Calculated properties

hexagonal FeSe in P63/mmc, +1.5% biaxial strain in the (0001) plane
functional: PET-OMat-S (machine-learned potential)
energy relative to the unstrained cell: 3.862 meV/atom
mean in-plane stress, positive in tension: 2.497 GPa

ScInN2 in Pm, -3% uniaxial strain along [100]
functional: PET-OMat-S (machine-learned potential)
energy relative to the unstrained cell: 10.13 meV/atom
uniaxial stress, positive in tension: -8.904 GPa

orthorhombic Co3Ir2 in Immm, No. 71, -0.75% biaxial strain in the (001) plane
functional: CHGNet 0.3.0 (machine-learned potential)
energy relative to the unstrained cell: 1.421 meV/atom
mean in-plane stress, positive in tension: -2.569 GPa

monoclinic magnesium germanium nitride (MgGeN2) in P21/c, No. 14, +2% biaxial strain in the (010) plane
functional: PBEsol
energy relative to the unstrained cell: 5.719 meV/atom
mean in-plane stress, positive in tension: 4.005 GPa

orthorhombic CoMnNiPd in Pmm2, No. 25, -2% biaxial strain in the (001) plane
functional: MACE-MPA-0 (machine-learned potential)
energy relative to the unstrained cell: 10.52 meV/atom
mean in-plane stress, positive in tension: -6.501 GPa

orthorhombic PtSiTi in Pnma, No. 62, +1.2% biaxial strain in the (100) plane
functional: MACE-MPA-0 (machine-learned potential)
energy relative to the unstrained cell: 4.418 meV/atom
mean in-plane stress, positive in tension: 3.869 GPa

orthorhombic Si8Ti3Zr in Amm2, No. 38, -1.5% uniaxial strain along [100]
functional: PET-MAD-S 1.6 (machine-learned potential)
energy relative to the unstrained cell: 2.348 meV/atom
uniaxial stress, positive in tension: -3.390 GPa

monoclinic Cd3MgS2Se2 in Cm, No. 8, -1% biaxial strain in the (001) plane
functional: SevenNet-l3i5+D3(BJ) (machine-learned potential)
energy relative to the unstrained cell: 0.817 meV/atom
mean in-plane stress, positive in tension: -0.501 GPa

SeTeW, 2D sheet, +3% biaxial strain in its plane
functional: PET-OMat-S (machine-learned potential)
energy relative to the unstrained cell: 22.23 meV/atom
mean in-plane stress, positive in tension: 3.222 N/m

tetragonal nickel monoxide (NiO) in P42/mmc, No. 131, -1% uniaxial strain along [100]
functional: r2SCAN
energy relative to the unstrained cell: 0.841 meV/atom
uniaxial stress, positive in tension: -2.786 GPa

tetragonal chromium monoboride in I41/amd, No. 141, +2.25% shear strain between [110] and [001]
functional: PET-MAD-S 1.6 (machine-learned potential)
energy relative to the unstrained cell: 2.543 meV/atom
shear stress: 4.445 GPa

hexagonal Ag9InSn2 in P-6m2, No. 187, -1.2% biaxial strain in the (11-20) plane
functional: PET-OMat-S (machine-learned potential)
energy relative to the unstrained cell: 1.147 meV/atom
mean in-plane stress, positive in tension: -0.709 GPa

Cu4SbAs in P4mm, -1% uniaxial strain along [100]
functional: PET-OMAD-S (machine-learned potential)
energy relative to the unstrained cell: 0.483 meV/atom
uniaxial stress, positive in tension: -1.013 GPa

rhombohedral CdTe8Zn7 in R3m, No. 160, +2% biaxial strain in the (0001) plane, other dimensions held
functional: PET-OMAD-S (machine-learned potential)
energy relative to the unstrained cell: 7.656 meV/atom
mean in-plane stress, positive in tension: 2.036 GPa

monoclinic CdCu2O4Sn in C2/m, No. 12, -0.75% biaxial strain in the (001) plane
functional: MACE-MPA-0 (machine-learned potential)
energy relative to the unstrained cell: 1.024 meV/atom
mean in-plane stress, positive in tension: -1.484 GPa

orthorhombic germanium monotelluride, -1% biaxial strain in the (001) plane
functional: r2SCAN+rVV10
energy relative to the unstrained cell: 1.594 meV/atom
mean in-plane stress, positive in tension: -0.870 GPa

rhombohedral AlTiZr2 in R-3m, No. 166, +0.8% uniaxial strain along [11-20]
functional: SevenNet-0 (machine-learned potential)
energy relative to the unstrained cell: -0.027 meV/atom
uniaxial stress, positive in tension: -0.054 GPa

tetragonal AlGaP2 in P-4m2, No. 115, +2.4% biaxial strain in the (110) plane, other dimensions held
functional: PBEsol
energy relative to the unstrained cell: 13.08 meV/atom
mean in-plane stress, positive in tension: 4.209 GPa

antifluorite disodium oxide, +0.8% biaxial strain in the (110) plane
functional: PBE
energy relative to the unstrained cell: 0.576 meV/atom
mean in-plane stress, positive in tension: 0.767 GPa

rhombohedral BFO, -3% biaxial strain in the (10-10) plane
functional: PET-OMat-S (machine-learned potential)
remark: not the ground state
energy relative to the unstrained cell: 12.52 meV/atom
mean in-plane stress, positive in tension: -5.354 GPa

α-titanium in P63/mmc, No. 194, +1.6% biaxial strain in the (0001) plane
functional: GFN1-xTB (tight binding)
energy relative to the unstrained cell: 8.710 meV/atom
mean in-plane stress, positive in tension: 3.901 GPa

orthorhombic BaO6PbZr2 in Pmm2, No. 25, -1% uniaxial strain along [010]
functional: PBEsol
energy relative to the unstrained cell: 1.066 meV/atom
uniaxial stress, positive in tension: -2.284 GPa

rhombohedral BiFe2LaO6 in R32, No. 155, -1.6% biaxial strain in the (0001) plane
functional: SevenNet-0 (machine-learned potential)
energy relative to the unstrained cell: 5.483 meV/atom
mean in-plane stress, positive in tension: -4.453 GPa

monoclinic lithium hafnate (Li2HfO3) in C2/m, No. 12, +3% biaxial strain in the (001) plane
functional: PBEsol
energy relative to the unstrained cell: 18.16 meV/atom
mean in-plane stress, positive in tension: 8.538 GPa